DFT results

intermetallic YGdAl4 in F-43m, no. 216 by HSE → net magnetic moment 1.29 μB per atom
H2InBr5 in P1, no. 1 by optB88-vdW → volume 28.2 Å³ per atom
zinc mercury telluride (ZnHg5Te6) in I222, no. 23 by GGA-PBEsol (remark: doubtful: the cell and its end members may not have kept one structure) → energy of mixing from ZnTe and HgTe in the P6422 structure 1.728 meV/atom
Rb2SeI6 in Fm-3m, no. 225 by PET-MAD-S 1.6 (machine-learned potential) (remark: without LO-TO splitting) → highest zone-center phonon frequency 183 cm⁻¹
magnesium lead selenide (MgPbSe2) in P-3m1, no. 164 by r²SCAN (remark: without LO-TO splitting) → highest zone-center phonon frequency 247 cm⁻¹
zinc blende AlP by DFT-LDA → static dielectric constant 10.5 [experimental value: static permittivity = 9.8 (300 K)]
Ba4Ge3O10 in I4/mmm, no. 139 by rigid-ion Morse (force field) (remark: without LO-TO splitting) → highest zone-center phonon frequency 718 cm⁻¹
francium lutetium selenide (FrLuSe2) in R-3m, no. 166 by GGA-PBEsol → static dielectric constant 13.9